ZnHg2Se3 (Cc) was studied in r2SCAN+rVV10, where its formation energy equals -0.42 eV/atom. Sr4Ce4O13 (Pm) was studied in r2SCANh, where its formation energy equals -3.26 eV/atom. Within r2SCAN+rVV10, HfBiCs5O3 (Cmc2_1) is found to have a formation energy of -1.75 eV/atom. CsMg6(BF4)F12 (C2/m) was studied in r²SCAN, where its formation energy equals -3.65 eV/atom. Within r²SCAN, AlZn2AgO4 (I-42m) is found to have a formation energy of -1.82 eV/atom. In6AgTl3Li2Se12 (I-4) was studied in r2SCAN+rVV10, where its formation energy equals -0.66 eV/atom. Within r2SCAN+rVV10, Ag2YNa (P4/nmm) is found to have a formation energy of -0.15 eV/atom. ordered K0.25Na0.75 (P6_3/mmc) was studied in r²SCAN, where its formation energy equals 0.02 eV/atom.